Simulation summary

r2SCAN on r2SCAN+rVV10 geometries predicts that a C atom (bonded to 3 H and C) of gaseous 1-ethylcyclopentadiene (EtCpH) (isolated-molecule calculation) has a net Bader charge of the carbon atom in the ground state of 0.01 e and an atoms-in-molecules (AIM) charge on C with the core vacancy present and its charge counted of -1.11 e.
r2SCAN-D4//ωB97X-D3(BJ) gives the gas-phase dissociative electron attachment e⁻ + Zr(NMe2)(OH)2 → Zr(OH)2 + NMe2⁻ (remark: not checked against measurements; a ground state's spin is unsure) a thermochemical onset at 0 K of 3.47 eV.
r2SCAN on r2SCAN+rVV10 geometries gives a surface Hf atom (bonded to 4 O and 2 F, and to O of the adsorbate; 3.4 Å below the adsorbate-free surface's top heavy atom) beside reacted MoO2Cl2 (split into ClMoO2 (on Hf and O) and Cl (on Hf)) on HfO₂ (amorphous, 6.7 surface F per nm²) (areal coverage of 0.84 per square nanometer) (remark: one small patch, and a learned potential made the glass; the surface is metastable, as it has a lower form; other products may be lower) a net Bader charge of the hafnium atom in the ground state of 2.67 e and an atoms-in-molecules (AIM) charge on Hf with the core vacancy present and its charge counted of 2.83 e.
DFT-HSE06 gives a near-interface interstitial H atom in the pseudomorphic Al₀.₂₅Ga₀.₇₅As-on-GaAs(001) stack (5.6 Å into the Al0.25Ga0.75As from interface 1, bonded to 1 As + 1 Ga at charge +1, bonded to 1 Al at charge -1) (remark: one site in one model; a metastable level; this method missed its lab check) a vertical trap level above EV of GaAs, charge state +1 → 0 of 1.42 eV, an energy gained by relaxing the defect in charge state 0 from the geometry of charge state +1 of 0.23 eV, a vertical trap level above EV of GaAs, charge state 0 → +1 of 0.83 eV, an energy gained by relaxing the defect in charge state +1 from the geometry of charge state 0 of 0.36 eV and an offset ΔQ of the potential energy minima in the configuration coordinate diagram, +1/0 of 2.7 amu^½ Å.